DFT results

With r²SCAN+SOC, we obtain for neutral $\mathrm{V_{Ir}}$ (site 2 of 2) in Ir$_6$WTa [P4/mmm, No. 123] (32-atom cell, from the pure elements) (remark: doubtful: it includes the strain energy of another functional's geometry) a formation energy of 2.75 eV.

Calculations on a neutral O interstitial in Sc5Al3N8 [P4mm] (32-atom cell, from the pure elements) with r2SCAN yield a formation energy of -0.21 eV.

With HSE06, we obtain for a neutral P vacancy (site 1 of 4) in In6NP4As [P3m1] (36-atom cell, from the pure elements) (remark: doubtful: it includes the strain energy of another functional's geometry) a formation energy of 2.76 eV.

Calculations on a neutral C interstitial in LaIrCoP2 [I-4m2] (25-atom cell, from the pure elements) with PET-OMat-S (machine-learned potential) yield a formation energy of 0.56 eV.

Calculations on neutral $\mathrm{Pd_{La}}$ (12-fold site) in Pd$_5$La$_2$Ge$_2$ [P4/mmm, No. 123] (36-atom cell, from the pure elements) with r²SCAN+SOC (remark: doubtful: it includes the strain energy of another functional's geometry) yield a formation energy of 2.75 eV.

Calculations on neutral $\mathrm{Zn_{i}}$ in ordered Hg$_{0.5}$Zn$_{0.5}$Te [P1, No. 1] (24-atom cell, from the pure elements) with r²SCAN+SOC (remark: doubtful: it includes the strain energy of another functional's geometry) yield a formation energy of 0.70 eV.

With PET-OMat-S+D3(BJ) (machine-learned potential), we obtain for a neutral S interstitial in In2SeS [P63mc] (48-atom cell, from the pure elements) a formation energy of 1.39 eV.

With LDA, we obtain for neutral $\mathrm{Te_{i}}$ in Pd$_2$PtHfTe$_8$ [P3m1, No. 156] (36-atom cell, from the pure elements) (remark: doubtful: it includes the strain energy of another functional's geometry) a formation energy of 0.37 eV.

Calculations on neutral $\mathrm{Ag_{Pt}}$ (site 3 of 3) in Zn$_4$AgPt$_5$ [P4/mmm, No. 123] (40-atom cell, from the pure elements) with r²SCAN+SOC (remark: doubtful: it includes the strain energy of another functional's geometry) yield a formation energy of 0.31 eV.

With r2SCAN, we obtain for neutral $\mathrm{V_{Cu}}$ in AlCuCr [P4/nmm, No. 129] (24-atom cell, from the pure elements) a formation energy of 0.91 eV.

With PET-OMat-S (machine-learned potential), we obtain for neutral $\mathrm{Zn_{i}}$ in Ga$_3$Zn$_4$PdLa$_2$ [P$\bar{4}$m2, No. 115] (30-atom cell, from the pure elements) a formation energy of 1.01 eV.

Calculations on a neutral Zn vacancy (site 2 of 3) in Ba2AgZn4Ge3 [P-4m2] (40-atom cell, from the pure elements) with r2SCAN yield a formation energy of 0.84 eV.